{"compound": "a-InGaZnO4 at a low density of 4.75 g/cm³", "system": "O atom (of a hydroxyl; neighbours Ga at 1.87 Å (which has 4 O), Ga at 1.90 Å (4 O); H at 1.000 Å; 1.0 Å from the defect) at interstitial H (charge +1; as a hydroxyl; nearest metals Ga at 2.5 Å, Ga at 2.5 Å, Zn at 2.6 Å, In at 2.9 Å and In at 3.2 Å)", "method": "HSE06 on r2SCAN geometries", "remark": "such values missed their lab check; a learned potential made the glass; the structure isn't a minimum in HSE06", "quadrupole coupling C_Q of ¹⁷O [MHz]": 7.54, "field-gradient asymmetry η": 0.43}